Computed values

* amorphous In-Ga-Zn oxide (In:Ga:Zn = 4:2:3), O atom (bonded to 2 In and 2 Zn; 2.70 Å from the defect) at an O vacancy holding one H (charge -1; as H on metal; the missing O was bonded to 2 In and 2 Zn; nearest metals In at 1.7 Å, In at 2.1 Å, Zn at 2.3 Å, Zn at 2.3 Å and In at 3.2 Å): LAK on r²SCAN geometries (remark: such values missed their lab check; a learned potential made the glass; metals trap two of the electrons, and in HSE06 such forms are almost never as stable as charge +1) nuclear quadrupole coupling constant C_Q of ¹⁷O 2.51 MHz
* amorphous 3:1:1 indium-gallium-zinc oxide, O atom (bonded to 4 In; 3.52 Å from the defect) at interstitial H (charge -1; as a hydroxyl; nearest metals Ga at 2.6 Å, Ga at 2.7 Å, In at 2.7 Å, In at 2.8 Å and In at 3.2 Å): r2SCAN meta-GGA (remark: such values missed their lab check; a learned potential made the glass; metals trap two of the electrons, and in HSE06 such forms are almost never as stable as charge +1) nuclear quadrupole coupling constant C_Q of ¹⁷O 2.61 MHz, asymmetry parameter η of the electric field gradient tensor 0.83
* amorphous In-Ga-Zn oxide (In:Ga:Zn = 1:1:4), O atom (bonded to 2 In and 2 Zn; 3.00 Å from the defect) (the higher in coupling of 2 such) at an O vacancy holding one H (charge +1; as H on metal; the missing O was bonded to 2 In and 2 Zn; nearest metals In at 1.9 Å, Zn at 2.0 Å, Zn at 2.2 Å, In at 3.0 Å and Ga at 3.0 Å): HSE06 on r²SCAN geometries (remark: such values missed their lab check; a learned potential made the glass) nuclear quadrupole coupling constant C_Q of ¹⁷O 3.53 MHz
* amorphous Ga-Zn oxide (Ga:Zn = 1:1), O atom (bonded to 2 Ga and 1 Zn; 3.38 Å from the defect) at interstitial H (charge -1; as a hydroxyl; nearest metals Zn at 2.2 Å, Zn at 2.4 Å, Ga at 2.5 Å, Ga at 3.0 Å and Ga at 3.0 Å): LAK on r²SCAN geometries (remark: such values missed their lab check; a learned potential made the glass; metals trap two of the electrons; includes a lasting rearrangement of the glass) nuclear quadrupole coupling constant C_Q of ¹⁷O 4.09 MHz
* amorphous In-Zn oxide (In:Zn = 2:1), O atom (bonded to 2 In and 2 Zn; 3.35 Å from the defect) at an O vacancy (charge +2; the missing O was bonded to 3 In and 1 Zn; nearest metals In at 2.0 Å, Zn at 2.4 Å, In at 2.5 Å, In at 2.6 Å and Zn at 3.2 Å): HSE06 on r²SCAN geometries (remark: such values missed their lab check; a learned potential made the glass) nuclear quadrupole coupling constant C_Q of ¹⁷O 2.67 MHz
* amorphous In-Zn-O with In:Zn = 1:3, O atom (bonded to 1 In and 3 Zn; 2.42 Å from the defect) at interstitial H (charge -1; as H on metal; nearest metals Zn at 1.6 Å, Zn at 1.7 Å, Zn at 2.0 Å, Zn at 2.6 Å and Zn at 3.4 Å): LAK on r²SCAN geometries (remark: such values missed their lab check; a learned potential made the glass; usually not the lowest form at this charge) nuclear quadrupole coupling constant C_Q of ¹⁷O 2.37 MHz
* amorphous 5:1:3 indium-gallium-zinc oxide, O atom (bonded to 3 In and 1 Zn; 3.12 Å from the defect) at an O vacancy holding one H (charge +1; as H on metal; the missing O was bonded to 2 In and 2 Zn; nearest metals Zn at 1.8 Å, In at 2.2 Å, In at 2.2 Å, Zn at 2.9 Å and Zn at 3.5 Å): HSE06 on r²SCAN geometries (remark: such values missed their lab check; a learned potential made the glass) nuclear quadrupole coupling constant C_Q of ¹⁷O -1.77 MHz
* amorphous In-Zn-O with In:Zn = 1:1, O atom (bonded to 2 In and 2 Zn; to 2 In and 1 Zn without the defect; 2.65 Å from the defect) at interstitial H (charge -1; as H on metal; nearest metals In at 1.9 Å, Zn at 2.0 Å, In at 2.2 Å, In at 3.0 Å and In at 3.4 Å): r2SCAN meta-GGA (remark: such values missed their lab check; a learned potential made the glass; usually not the lowest form at this charge; includes a lasting rearrangement of the glass) nuclear quadrupole coupling constant C_Q of ¹⁷O 1.73 MHz, asymmetry parameter η of the electric field gradient tensor 0.22
* amorphous In-Ga-O with In:Ga = 1:5, O atom (neighbours Ga at 1.90 Å (which has 4 O), Ga at 1.90 Å (3 O), Ga at 1.97 Å (5 O); 2.42 Å from the defect) at an O vacancy holding one H (charge -1; as H on metal; the missing O was bonded to 3 Ga; nearest metals Ga at 1.7 Å, Ga at 1.8 Å, Ga at 2.2 Å, In at 3.2 Å and Ga at 3.4 Å): r2SCAN meta-GGA (remark: such values missed their lab check; a learned potential made the glass; metals trap two of the electrons, and in HSE06 such forms are almost never as stable as charge +1) nuclear quadrupole coupling constant C_Q of ¹⁷O 6.31 MHz, asymmetry parameter η of the electric field gradient tensor 0.67
* amorphous Ga-Zn-O with Ga:Zn = 1:5, O atom (bonded to 4 Zn; 3.20 Å from the defect) at an O vacancy holding two H (charge +2; as one H on metal and a hydroxyl; the missing O was bonded to 4 Zn; nearest metals Zn at 1.9 Å, Zn at 1.9 Å, Zn at 2.3 Å, Zn at 2.9 Å and Zn at 3.1 Å): LAK on r²SCAN geometries (remark: such values missed their lab check; a learned potential made the glass) nuclear quadrupole coupling constant C_Q of ¹⁷O 1.95 MHz
* amorphous In-Zn-O with In:Zn = 1:5, O atom (bonded to 1 In and 3 Zn; to 1 In and 4 Zn without the defect; 2.87 Å from the defect) at an O vacancy holding one H (charge +1; as H on metal; the missing O was bonded to 1 In and 3 Zn; nearest metals Zn at 2.0 Å, Zn at 2.2 Å, In at 2.6 Å, Zn at 2.7 Å and Zn at 3.2 Å): LAK on r²SCAN geometries (remark: such values missed their lab check; a learned potential made the glass) nuclear quadrupole coupling constant C_Q of ¹⁷O -4.08 MHz
* amorphous In-Zn-O with In:Zn = 5:1, O atom (bonded to 3 In and 1 Zn; 2.94 Å from the defect) at interstitial H (charge -1; as a hydroxyl; nearest metals Zn at 2.4 Å, Zn at 2.4 Å, Zn at 2.5 Å, In at 2.5 Å and In at 3.1 Å): r2SCAN meta-GGA (remark: such values missed their lab check; a learned potential made the glass; metals trap two of the electrons, and in HSE06 such forms are almost never as stable as charge +1; includes a lasting rearrangement of the glass) nuclear quadrupole coupling constant C_Q of ¹⁷O -3.28 MHz, asymmetry parameter η of the electric field gradient tensor 0.81